## FrFeC2O6 (space group R-3, #148)
r2SCAN+U results
net magnetic moment: 0.0 μB/atom